Calculated properties

## SrBiSe$_3$ (strontium bismuth selenide) (C2/m)
r²SCAN+rVV10 results
b-axis electron effective mass: 0.079 m0
m$_e$* at 5° from the (100) plane normal: 2.2 m0
effective mass m$_n$* for electrons 5° away from the c axis: 3.5 m0

## Na$_2$ScPuO$_6$ (sodium scandium plutonium oxide) (R$\bar{3}$)
DFT-r2SCAN results
ab-plane effective electron mass: 4.0 m0
electron effective mass along the c axis: 6.6 m0

## TlRuF$_6$ (thallium ruthenium fluoride) (R$\bar{3}$m)
DFT-r2SCAN results
ab-plane effective electron mass: 34 m0
electron effective mass along the c axis: 14 m0

## BaLu2CuO5 (Pnma)
DFT-r2SCAN results
b-axis electron effective mass: 5.5 m0
conduction-band effective mass along a: 16 m0

## BiAuOSe (P21)
DFT-r2SCAN results
b-axis electron effective mass: 0.29 m0
electron effective mass along a direction 2° from [100]: 0.52 m0
effective mass of electrons at an angle of 2° to the normal of the ab plane: 6.2 m0

## NpBr$_4$ (neptunium tetrabromide) (C2/m)
r²SCAN+rVV10 results
electron effective mass along a direction 11° from [100]: 3.5 m0
b-axis electron effective mass: 4.5 m0
effective mass of electrons at an angle of 11° to the normal of the ab plane: 23 m0

## NaPdCl$_4$ (sodium palladium chloride) (P2$_1$/c)
r²SCAN+rVV10 results
effective mass m$_n$* for electrons 4° away from the c axis: 15 m0
b-axis electron effective mass: 22 m0

## FrCuGaF$_6$ (francium copper gallium fluoride) (Imma)
DFT-r2SCAN results
conduction-band effective mass along a: 4.8 m0
b-axis electron effective mass: 41 m0
electron effective mass along the c axis: 46 m0

## C$_{15}$H$_{18}$N$_4$O$_2$ (P$\bar{1}$)
r²SCAN+rVV10 results
m$_e$* at 11° from [10$\bar{1}$]: 5.8 m0
m$_e$* at 14° from [101]: 7.0 m0
m$_e$* at 12° from the (010) plane normal: 29 m0

## TlFeO2Br2 (Pmm2, no. 25)
r²SCAN+U+rVV10 results
electron effective mass along the c axis: 0.49 m0
conduction-band effective mass along a: 0.51 m0
b-axis electron effective mass: 0.55 m0

## AgCdVO4 (Pnma)
DFT-r2SCAN results
b-axis electron effective mass: 0.77 m0
conduction-band effective mass along a: 0.94 m0
electron effective mass along the c axis: 1.1 m0

## Li3Y2AlS6 (C2/m)
DFT-r2SCAN results
electron effective mass along a direction 2° from [100]: 0.35 m0
b-axis electron effective mass: 0.37 m0
effective mass of electrons at an angle of 2° to the normal of the ab plane: 2.2 m0